First-principles data

crystal  space group  case  functional  remark  result
4H-SiC  -  complex formed by Sc incorporated on the Si sublattice and a Si-site vacancy (Sc_Si–V_Si), on the hexagonal site of Si and the quasi-cubic site of Si, net spin 2 μB at charge -1 and 3 μB at charge -2, in a metastable form at charge -1  HISS  the same atoms are lower as another defect; may be a broken-symmetry spin state; the spin is unsure; the pair isn't bound at some charges; this method missed its lab check  transition level above valence band (-1/-2) 2.13 eV; transition level below conduction band (-1/-2) 1.55 eV
diamond cubic Si  -  complex formed by Bi at a substitutional site and a native Si interstitial (Bi_Si–Si_i), net spin 1 μB at charge +2 and 0 μB at charge +1, in a metastable form at charge +2  DD-r²SCAN  one charge is never the lowest (negative U); the pair isn't bound at some charges  transition level above valence band (+2/+1) 0.38 eV; transition level below conduction band (+2/+1) 0.77 eV
α-quartz SiO2  P3221  Pd on Si's site  DD-RSH-CAM  less sure for a partly filled d or f shell; the host's gap may be too wide  transition level above valence band (-2/-4) 9.74 eV; transition level below conduction band (-2/-4) 1.22 eV
m-HfO2  -  B interstitial (B_i)  DD-RSH-CAM  a lower state may be missing; this method missed its lab check  transition level above valence band (-1/-3) 5.68 eV; transition level below conduction band (-1/-3) 1.16 eV